Simulation summary

crystal  symmetry  method  remark  result
ZnRh₃Ca₂  R3̄m  PBEsol  without LO-TO splitting  highest zone-center phonon 266 cm⁻¹
AlGaNP  P222₁  r2SCAN  -  lattice constant a 4.932 Å; lattice constant b 4.940 Å; lattice constant c 4.969 Å; density 3.887 g/cm³; mean distance to the nearest neighbour 2.068 Å